With HSE06, we obtain for BaGa2Te2Se2 in Cccm a volume of 33.1 A^3/atom. Calculations on Ag2CuAsS4 in Pmn21 with r2SCAN yield a volume of 20.9 A^3/atom.